Calculated properties

## MgSc2Zr (space group P4mm)
PET-MAD-S 1.6 (machine-learned potential) results
elastic modulus C44: 45.79 GPa
isotropic Poisson ratio (VRH): 0.303
polycrystalline longitudinal sound velocity: 4.928 km/s
shear sound speed (polycrystalline): 2.619 km/s
θD from elastic constants: 302.5 K

## Ga2B2As3Sb (space group No. 160)
DFT-PBEsol results
elastic modulus C44: 50.94 GPa
isotropic Poisson ratio (VRH): 0.225
estimated Vickers hardness (empirical correlation): 8.836 GPa
polycrystalline longitudinal sound velocity: 5.468 km/s
shear sound speed (polycrystalline): 3.255 km/s
θD from elastic constants: 401.5 K

## Ca2PdZn3 (space group No. 166)
MACE-MPA-0 (machine-learned potential) results
elastic modulus C44: 27.91 GPa
isotropic Poisson ratio (VRH): 0.303
polycrystalline longitudinal sound velocity: 4.046 km/s
shear sound speed (polycrystalline): 2.151 km/s
θD from elastic constants: 265.0 K

## tellurium trioxide (space group No. 167), under an applied pressure of 4 GPa
PET-OMAD-S (machine-learned potential) results
elastic modulus C44: 144.8 GPa
isotropic Poisson ratio (VRH): 0.190
polycrystalline longitudinal sound velocity: 6.059 km/s
shear sound speed (polycrystalline): 3.749 km/s
θD from elastic constants: 541.8 K

## Ca2Ga2Se5 (space group No. 164)
PET-MAD-S 1.6+D3(BJ) (machine-learned potential) results
elastic modulus C44: 14.61 GPa
isotropic Poisson ratio (VRH): 0.277

## Al3PAsSb (space group No. 156)
PET-MAD-S 1.6 (machine-learned potential) results
elastic modulus C44: 33.78 GPa
isotropic Poisson ratio (VRH): 0.260
estimated Vickers hardness (empirical correlation): 5.582 GPa
polycrystalline longitudinal sound velocity: 5.678 km/s
shear sound speed (polycrystalline): 3.232 km/s
θD from elastic constants: 370.1 K

## LaAgMgAl4 (space group No. 123)
PET-OMAD-S (machine-learned potential) results
elastic modulus C44: 37.58 GPa
isotropic Poisson ratio (VRH): 0.261
polycrystalline longitudinal sound velocity: 5.133 km/s
shear sound speed (polycrystalline): 2.920 km/s
θD from elastic constants: 352.5 K

## Cd2Ge (space group No. 225)
DFT (LDA) results
elastic modulus C44: 12.30 GPa
isotropic Poisson ratio (VRH): 0.421
polycrystalline longitudinal sound velocity: 3.217 km/s
shear sound speed (polycrystalline): 1.188 km/s
θD from elastic constants: 143.3 K

## AgCuIn (space group No. 107)
PET-MAD-S 1.6 (machine-learned potential) results
elastic modulus C44: 53.29 GPa
isotropic Poisson ratio (VRH): 0.380

## LuSc2AlN4 (space group No. 160)
PET-OMAD-S (machine-learned potential) results
elastic modulus C44: 126.3 GPa
isotropic Poisson ratio (VRH): 0.207
polycrystalline longitudinal sound velocity: 7.542 km/s
shear sound speed (polycrystalline): 4.583 km/s
θD from elastic constants: 681.6 K

## Al2BPAs2 (space group P3m1)
MACE-MPA-0 (machine-learned potential) results
elastic modulus C44: 32.73 GPa
isotropic Poisson ratio (VRH): 0.357
estimated Vickers hardness (empirical correlation): 4.059 GPa
polycrystalline longitudinal sound velocity: 5.881 km/s
shear sound speed (polycrystalline): 2.776 km/s
θD from elastic constants: 345.6 K

## YInSe2 (space group No. 166)
PET-OMAD-S (machine-learned potential) results
elastic modulus C44: 25.46 GPa
isotropic Poisson ratio (VRH): 0.260
polycrystalline longitudinal sound velocity: 3.565 km/s
shear sound speed (polycrystalline): 2.032 km/s
θD from elastic constants: 223.4 K

## ZnCd2SeTe2 (space group No. 156)
DFT-PBEsol results
elastic modulus C44: 14.16 GPa
isotropic Poisson ratio (VRH): 0.349
polycrystalline longitudinal sound velocity: 3.381 km/s
shear sound speed (polycrystalline): 1.626 km/s
θD from elastic constants: 174.9 K

## NaCaHgSb (space group No. 216)
DFT-PBEsol results
elastic modulus C44: 22.76 GPa
isotropic Poisson ratio (VRH): 0.222
polycrystalline longitudinal sound velocity: 3.327 km/s
shear sound speed (polycrystalline): 1.988 km/s
θD from elastic constants: 220.8 K

## SrRh2P2 (space group P3221)
SevenNet-l3i5 (machine-learned potential) results
elastic modulus C44: 39.17 GPa
isotropic Poisson ratio (VRH): 0.396
polycrystalline longitudinal sound velocity: 5.149 km/s
shear sound speed (polycrystalline): 2.138 km/s
θD from elastic constants: 270.6 K

## In3Ga2B2As7 (space group No. 160)
PET-OMAD-S (machine-learned potential) results
elastic modulus C44: 29.19 GPa
isotropic Poisson ratio (VRH): 0.297
estimated Vickers hardness (empirical correlation): 4.710 GPa
polycrystalline longitudinal sound velocity: 4.441 km/s
shear sound speed (polycrystalline): 2.386 km/s
θD from elastic constants: 281.8 K